| Compound | Space group | Theory | Mean atomic volume [Å^3/atom] |
|---|---|---|---|
| Ti2Si2O7 | C2/m, No. 12 | HSE06 | 11.0 |
| PbFe2O4 | P1, No. 1 | HSE06 | 17.0 |
| CuAsTeSe | P3m1, No. 156 | r2SCAN+rVV10 | 23.1 |
| TiWO5 | P21, No. 4 | r2SCAN+rVV10 | 11.2 |